At the transition-state theory on HSE06-D3(BJ)//r2SCAN+rVV10 level, the reaction O-BH2* + H2O → O-BH(OH)* + H2 (co-reactant's ligand exchange; following O-H* + BH3 → O-BH2* + H2; the grafted B is bonded to one O of the surface) on α-cristobalite SiO2(101) with 4.9 single silanols per nm² (1.63 nm² cell) (remark: r2SCAN+rVV10 missed its lab check on barriers) shows a log10 of the rate constant of crossing the barrier in s⁻¹ (from the adsorbed state, 300 °C) of 6.0 and a log10 of the rate constant of crossing the barrier in s⁻¹ (from the adsorbed state, 400 °C) of 6.9.

At the RPBE//rev-vdW-DF2 level, the reaction Co(EtCp)2* → Co(EtCp)* + (EtCp)* on Si-terminated CoSi2(111) precovered with 4.7 I per nm² (1.49 nm² cell) (remark: includes a transfer of charge that depends on the cell, and is probably overstated; DFT didn't follow the whole path) shows an activation barrier from the adsorbed reactant of 2.92 eV.

According to r2SCAN meta-GGA, an O atom (bonded to 1 In, 1 Ga and 1 Zn; 2.78 Å from the defect) at an O vacancy holding two H (charge +2; as one H on metal and a hydroxyl; the missing O was bonded to 2 Ga and 1 Zn; nearest metals Ga at 1.6 Å, Zn at 2.7 Å, Ga at 2.8 Å, Ga at 2.8 Å and Ga at 3.1 Å) in amorphous In-Ga-Zn oxide (In:Ga:Zn = 1:2:1) (remark: not checked against measurements; a learned potential made the glass; without the cell's charged background, about 0.2 eV higher per unit of positive charge; with the core hole its sign may differ) has an initial-state O 1s binding-energy shift (relative to its element's mean in the defect-free film) of -0.17 eV and an initial-state O 1s binding-energy shift (relative to the same atom without the defect) of 0.17 eV.

At the DLPNO-CCSD(T)/CBS//B3LYP-D4 plus ωB97M-V/SMD solvation level, the aqueous-phase conversion of H3PO4 and SiF3(OGa(OH)2(H2O)) to SiF3(OP(O)(OH)2) and Ga(OH)3(H2O) (1 M undissociated species in pure water, implicit solvent only) (remark: checked against only a few measurements) shows a Gibbs energy of reaction at 25 °C of 43.2 kJ/mol.

At the r2SCAN+rVV10 level, Hf(NMe2)4 adsorbed on bare Ge(111), with adatoms and rest atoms (2×2) (adsorbed as the whole molecule, 0.60 per square nanometre) (remark: this method missed its lab check) shows an adsorption energy (negative if bound) of -1.39 eV.

According to optB88-vdW//rev-vdW-DF2, the reaction Al(N(CH3)2)3* + ZrI4* → Al(N(CH3)2)3I* + ZrI3* on Al-terminated D023-ZrAl3(110) (remark: the same calculation in rev-vdW-DF2 missed its lab check; a lower path, on which other bonds change too, may exist) has an activation barrier from the separately adsorbed reactants of 1.44 eV.

According to r2SCAN with a full core hole, an O atom (neighbours Ga at 1.84 Å (which has 4 O), Ga at 1.86 Å (4 O), Ga at 1.98 Å (3 O); 2.16 Å from the defect) at an O vacancy (charge 0; the missing O was bonded to 3 Ga; nearest metals Ga at 1.4 Å, Ga at 1.6 Å, Ga at 2.3 Å, Ga at 3.1 Å and Ga at 3.6 Å) in Ga2O3 in the amorphous state (broadened by 1 eV, energy scale aligned to the experimental peak of ZnO) (remark: not checked against measurements; a learned potential made the glass) has a peak cross-section of the O K-edge absorption (1st of 3 peaks) of 1.42 Mb, a peak cross-section of the O K-edge absorption (2nd of 3 peaks) of 0.80 Mb and a peak cross-section of the O K-edge absorption (3rd of 3 peaks) of 0.39 Mb.

According to HSE06 hybrid DFT, polar orthorhombic (Pca21) Hf0.25Zr0.75O2 with Al on 6.25% of the cation sites and compensating vacancies on 1.56% of the O sites (σ = 0, single SQS configuration, Zr23Hf7Al2O63) (remark: not checked against measurements) has a mean optical permittivity of 4.52.

According to optB88-vdW//rev-vdW-DF2, the reaction H2* + Cl* → HCl* + H* on Si-terminated IrSi(011) (axes b < a < c) precovered with 8.9 Cl per nm² (slab area 1.57 × 10⁻¹⁴ cm² per cell) (remark: not checked against measurements) has a reaction energy (each species adsorbed separately) of -0.24 eV.

At the DD-PBE0 on HSE06 geometries level, a defect pair of a boron atom occupying a carbon lattice site and a phosphorus atom occupying a silicon lattice site in 4H-silicon carbide (4H polytype, charge +1, spin 1/2, on the quasi-cubic site of C and the quasi-cubic site of Si, about C1 symmetry, nucleus: Si with 3 C at 1.87 to 1.90 Å and 1 B at 2.02 Å, 2.02 Å from the atom with the most spin) (remark: the isotropic part lacks core polarization) shows an isotropic ²⁹Si hyperfine coupling a of -3.28 MHz and an axial ²⁹Si hyperfine coupling b (A∥ = a + 2b) of -14.3 MHz.

According to ωB97M-V/SMD//B3LYP-D4 with 12 explicit outer waters, the water-solvated [WCl(OH)3(H2O)2] complex (octahedral, S = 1) has a total intrinsic atomic orbital charge on the outer waters of 0.13 e.

According to r2SCAN ΔSCF on r2SCAN+rVV10 geometries, an O atom (in C6H14AlO2; bonded to C and Al; accepting an H bond from O; one of 2 alike) of the adsorbed product of the step O-H* + Al(OiPr)3 → O-Al(OiPr)2* + iPrOH on hydroxylated α-Al2O3(0001) (15.3 bridging OH/nm²) (surface coverage 0.73 nm⁻²) (remark: not checked against measurements; the product may have lower forms) has a core-level O 1s binding-energy shift (relative to O bonded to C and Al in gaseous Al(OiPr)3) of -2.15 eV, an initial-state part of the O 1s shift (relative to O bonded to C and Al in gaseous Al(OiPr)3) of -1.30 eV and a final-state (screening) part of the O 1s shift (relative to O bonded to C and Al in gaseous Al(OiPr)3) of -0.85 eV.

According to HSE06 hybrid DFT, a defect pair of a magnesium atom occupying a boron lattice site and the nitrogen vacancy in boron nitride (#216) (minimum-energy configuration at every charge state) (remark: not checked against measurements) has a change in formation energy at a hydrostatic volume change of -1.5% (charge 0) of 217 meV, a change in formation energy at a hydrostatic volume change of +1.5% (charge 0) of -222 meV, a change in formation energy at -2% biaxial strain in the (001) plane in the most favourable orientation (charge 0) of 395 meV, a change in formation energy at +2% biaxial strain in the (001) plane in the most favourable orientation (charge 0) of -508 meV, a change in formation energy at -1% strain under uniaxial stress along [110] in the most favourable orientation (charge 0) of 98 meV and a change in formation energy at +1% strain under uniaxial stress along [110] in the most favourable orientation (charge 0) of -140 meV.

According to DFT (PBEsol), defective BaZrO3 in the perovskite structure with 1 O vacancy and 2 Zr-site Y per 8 f.u. (lowest-energy ordering found, stress-free Pmm2 structure) (remark: not checked against measurements) has a lowest zone-center optical phonon (39-atom cell, no LO-TO splitting) of 38 cm-1 and a highest zone-center optical phonon (39-atom cell, no LO-TO splitting) of 766 cm-1.

According to r2SCAN meta-GGA, an O atom (bonded to 2 Ga and 1 Zn; 2.91 Å from the defect) at an O vacancy (charge 0; the missing O was bonded to 1 Ga and 2 Zn; nearest metals Ga at 1.5 Å, Zn at 1.5 Å, Zn at 1.8 Å, Ga at 3.1 Å and Zn at 3.2 Å) in a-Ga-Zn-O (cation ratio Ga:Zn = 1:5) (remark: such values missed their lab check; a learned potential made the glass) has a quadrupole coupling C_Q of ¹⁷O of 4.05 MHz and a field-gradient asymmetry η of 0.88.

According to r2SCAN on HSE06 geometries, a defect pair of a fluorine atom occupying an oxygen lattice site and an yttrium atom occupying a titanium lattice site in anatase (titania) (q = +1, S = 1/2, approximately C_2v symmetry) (remark: a lower, rearranged state exists) has a net spin on all the F atoms of 0.00 electrons, a net spin on all the O atoms of 1.05 electrons, a net spin on all the Ti atoms of -0.05 electrons and a net spin on all the Y atoms of 0.00 electrons.

At the HSE06 + one-dimensional multiphonon theory level, Sr on Hf's site next to a vacancy of O in monoclinic HfO2 (P21/c) (on the O site with 3 Hf neighbours at a mean 2.08 Å, net spin 1 μB at charge -1 and 0 μB at charge -2) (remark: other routes probably dominate; such values missed their lab check badly, and real capture can be far faster) shows a direct multiphonon capture cross-section at 300 K (electron capture at charge -1) of 5.8e-19 cm², a direct multiphonon capture cross-section at 150 K (electron capture at charge -1) of 1.7e-19 cm², a direct multiphonon capture cross-section at 450 K (electron capture at charge -1) of 9.5e-19 cm², a direct multiphonon capture coefficient at 300 K (electron capture at charge -1) of 5.4e-12 cm³/s and an activation energy of the capture cross-section near 300 K (electron capture at charge -1) of 0.04 eV.

According to r2SCAN+rVV10, the reaction N-Si(SiCl3)Cl2* + NH2 → N-Si(SiCl3)Cl(NH2)* + Cl (ligand's substitution by a radical; following N-H* + Si2Cl6 → N-Si(SiCl3)Cl2* + HCl; the grafted Si is bonded to one NH of the surface; SiCl3 = trichlorosilyl) on β-Si3N4(0001) with NH2 at 6.0 × 10¹⁴ cm⁻² and NH at 6.0 × 10¹⁴ cm⁻² (simulation box cross-sectional area: 1.50 nm2) has a highest occupied level of the slab (before the step, relative to vacuum) of -4.96 eV, a lowest unoccupied level of the slab (before the step, relative to vacuum) of -1.58 eV, a change in the cell's outward dipole (at the transition state, from the surface before the step) of -0.13 e Å and a Hirshfeld charge of the reacting Si atom (at the transition state) of 0.33 e.

At the r2SCAN meta-GGA level, a Ga atom (bonded to 4 O; 1.90 Å from the defect) at an O vacancy with two H 4.2 and 7.2 Å away (charge +2; as one H on metal and a hydroxyl; the missing O was bonded to 3 Ga; the metals nearest to the vacant site are Ga at 1.9 Å, Ga at 2.2 Å, Ga at 2.3 Å, Ga at 3.0 Å and Ga at 3.0 Å) in a-In-Ga-O (cation ratio In:Ga = 1:5) (remark: not checked against measurements; a learned potential made the glass; without the cell's charged background, about 0.2 eV higher per unit of positive charge; with the core hole its sign may differ) shows an initial-state Ga 1s binding-energy shift (relative to its element's mean in the defect-free film) of 0.43 eV and an initial-state Ga 1s binding-energy shift (relative to the same atom without the defect) of 0.48 eV.

According to PW6B95-D3(BJ)//ωB97X-D3(BJ), the post-reaction complex of the ligand exchange Ta(CH3)2Cl3 + Al(CH3)3 → Ta(CH3)3Cl2 + Al(CH3)2Cl in the gas phase (singlet state) (remark: not checked against measurements) has an enthalpy at 298 K relative to the separated reactants of -73.7 kJ/mol.

At the r2SCAN on r2SCAN+rVV10 geometries level, a Cl atom (in Cl4Mo; bonded to Mo, and to Cu of the surface; one of 2 alike) of the adsorbed product of the step MoCl5 → MoCl4* + Cl* on clean Cu(110) surface (surface coverage 0.93 nm⁻²) (remark: the product may have lower forms) shows a Bader charge of Cl (ground state) of -0.56 e, a Bader charge of Cl (with the core hole, counting its charge) of -0.02 e and an adsorbate's gain of Bader electrons with the core hole (which overstates the charge transfer) of 0.65.

At the r2SCAN+rVV10 with PBEsol's Born charges and ε∞ level, Ruddlesden-Popper Sr4Ti3O10 with 1 Sr replaced by Ca per 2 formula units (stress-free, space group P1, the ideal Ruddlesden-Popper cell's axes a ≤ b, single domain at 0 K and fixed strain) (remark: this method missed its lab check; the cell is polar, so this may be a frozen ferroelectric's response) shows a permittivity between fields of ±1 MV/cm (along a) of 142, a polarization induced by 1 MV/cm (along a, in the stiffer sense) of 12.25 μC/cm², an energy density stored at 1 MV/cm (along a, in the stiffer sense) of 5.04 J/cm³, a polarization induced by 1 MV/cm (along a, in the softer sense) of 12.80 μC/cm² and an energy density stored at 1 MV/cm (along a, in the softer sense) of 5.27 J/cm³.

According to transition-state theory with Eckart tunneling on ωB97M-V//ωB97X-D3(BJ), the gas-phase protolysis Pt(CH3)(cod)F + HF → Pt(cod)F2 + CH4 (cod: 1,5-cyclooctadiene) (remark: this method missed its lab check on rates) has a log10 of the rate constant in cm³ molecule⁻¹ s⁻¹ (100 °C, high-pressure limit) of -30.9, a log10 of the rate constant in cm³ molecule⁻¹ s⁻¹ (200 °C, high-pressure limit) of -27.3, a log10 of the rate constant in cm³ molecule⁻¹ s⁻¹ (300 °C, high-pressure limit) of -24.9 and a log10 of the rate constant in cm³ molecule⁻¹ s⁻¹ (400 °C, high-pressure limit) of -23.2.

According to rev-vdW-DF2, an ordered monolayer of the sulfonic acid C4H10O3S (R-SO3H → RSO3* + ½ H2, R = butyl) on bare Ir(111) (3.93 molecules per nm², 1 per cell) has a number of gauche bonds in the tails of 0 per cell, a mean number of bonds to the surface of 2 per molecule and a mean bond length from the molecule's O to the surface's Ir of 2.13 Å.

At the rev-vdW-DF2 level, the band of the Al-N stretch of NH2 bonded to Al (mixed with the motion of the slab's own bonds; rock of NH2 bonded to Al; 5 modes per cell) at the reacting site after the step N-H* + HfCl4 → N-HfCl3* + HCl on NH2/H-terminated AlN(10-10) (one NH2 on each surface Al, one H on each surface N) (computational cell 0.9 nm² in area) (remark: not checked against measurements; the product may have lower forms) shows an infrared intensity (per cell, field normal to the surface) of 47 km/mol.

According to harmonic transition-state theory on RPBE//rev-vdW-DF2, the reaction Si3H8* → SiH3SiHSiH3* + H* on Si-terminated TaSi2(10-12) precovered with 3.9 N(CH3)2 per nm² (slab area 1.53 × 10⁻¹⁴ cm² per cell) (remark: an adsorbed state may be short-lived; it may split as it lands; the saddle has no imaginary mode on a rigid slab; the layer rearranges into a higher form than its reference, and a lower one may exist; the saddle is mainly another motion than the bond's breaking; the reactant is unbound in this method, so this means little) has a log10 of the forward rate constant in s⁻¹ (200 °C) of -9.7, a log10 of the forward rate constant in s⁻¹ (300 °C) of -6.4 and a log10 of the forward rate constant in s⁻¹ (400 °C) of -4.1.

According to r2SCAN on r2SCAN+rVV10 geometries, 2H-WS2 (P63/mmc) with Sb on 1% of the S sites (3.7×10²⁰ cm⁻³) (bulk layered crystal, periodic array of neutral dopants, at the undoped r2SCAN+rVV10 lattice, no spin-orbit coupling) (remark: the same calculation in HSE06 missed its lab check) has an optical effective mass (undoped host with as many holes in rigid bands) of 0.712 m_e and a unscreened plasma energy (undoped host with as many holes in rigid bands) of 0.844 eV.

According to ωB97M-V/SMD//B3LYP-D4 with 12 explicit outer waters, the aqueous equilibrium [Ba(H2O)9]²⁺ + C2H4NO2⁻ ⇌ [Ba(C2H4NO2)(H2O)8]⁺ + H2O (ligand, in any protonation state: glycinate) (remark: this method missed its lab check; the method's mean absolute error on like measurements is 2.5 log units) has a log10 of the binding constant at 25 °C of 1.7 and a standard Gibbs energy of reaction at 25 °C of -9.6 kJ/mol.

According to LC-ωPBE-D3(BJ)/SMD//B3LYP-D4, aqueous-phase scission of the germanium–silicon bond in GeH(SiH3)(OH)-SiH3 (a molecular model for SiGe) by the NH2O⁻ ion (microsolvated by 3 additional H2O, c(etchant) = 1 mol/L, direct path without an adduct) (remark: this method missed its lab check; the change with temperature is unreliable; ωB97M-V's barriers for Ge and SiGe are far above those from measured etch rates) has a log10 of the Eyring rate per bond in s⁻¹ (80 °C, 1 mol/L of etchant) of -3.2.

According to PBE0-D3(BJ)//ωB97X-D3(BJ), the gas-phase dissociative electron attachment e⁻ + V(SiMe3)Cl3 → V(SiMe3)Cl2 + Cl⁻ (remark: not checked against measurements) has a thermochemical threshold energy at 0 K of 0.09 eV.

At the r2SCAN meta-GGA level, CdS (F-43m) shows a Bader charge of S (on the site beside 4 Cd) of -0.92 e and a Bader charge of Cd (on the site beside 4 S) of 0.92 e.

At the r2SCAN meta-GGA level, an O atom (bonded to 1 Ga and 2 Zn; 3.21 Å from the defect) at an O vacancy with one H 3.5 Å away (charge -1; as H on metal; the missing O was bonded to 2 Ga and 1 Zn; the metals nearest to the vacant site are Ga at 1.3 Å, Ga at 1.8 Å, Zn at 2.1 Å, Ga at 3.2 Å and Ga at 3.5 Å) in a-Ga-Zn-O (cation ratio Ga:Zn = 2:1) (remark: not checked against measurements; a learned potential made the glass; metals trap two of the electrons; without the cell's charged background, about 0.2 eV higher per unit of positive charge; with the core hole its sign may differ) shows an initial-state O 1s binding-energy shift (relative to its element's mean in the defect-free film) of -0.48 eV and an initial-state O 1s binding-energy shift (relative to the same atom without the defect) of -0.05 eV.